[HSE] LuSbO4 (I41/a, no. 88), cell parameters taken from LaSbO4: mean distance to the nearest neighbour = 2.000 Å, mean distance from the Lu site to its 8 nearest neighbours = 2.479 Å
[r²SCAN] HfZrSi2O8 (I-4, no. 82), +2.4% biaxial strain in (001), no Poisson relaxation: mean distance to the nearest neighbour = 1.756 Å, shortest distance from Zr to its first shell of neighbours = 2.196 Å, longest distance from Zr to its first shell of neighbours = 2.294 Å
[r²SCAN] SrAuZn (Imma, no. 74), cell parameters taken from SrRhZn: mean distance to the nearest neighbour = 2.847 Å, mean distance from the Au site to its 12 nearest neighbours = 2.992 Å
[r²SCAN] In3GaN2As2 (Cm, no. 8), +1% biaxial strain in (010), no Poisson relaxation: mean distance to the nearest neighbour = 2.214 Å, shortest distance from N to its first shell of neighbours = 2.005 Å, longest distance from N to its first shell of neighbours = 2.274 Å
[r²SCAN] CuTe2S (Cm, no. 8), cell parameters taken from AgTe2S: mean distance to the nearest neighbour = 2.446 Å, mean distance from the Cu site to its 5 nearest neighbours = 2.672 Å
[GGA-PBEsol] In3Ga2P3Bi2 (R3m, no. 160), cell parameters taken from In3Ga2P3Sb2: mean distance to the nearest neighbour = 2.523 Å, mean distance from the Bi site to its 4 nearest neighbours = 2.791 Å
[r²SCAN] MgTe (F-43m), -3.6% uniaxial strain along [001], other dimensions held: mean distance to the nearest neighbour = 2.765 Å, shortest distance from Mg to its first shell of neighbours = 2.765 Å, longest distance from Mg to its first shell of neighbours = 2.765 Å
[r²SCAN] CuGa3P2S2 (P-4m2), on the lattice of CuIn3P2S2: mean distance to the nearest neighbour = 2.477 Å, mean distance from the Ga site to its 4 nearest neighbours = 2.480 Å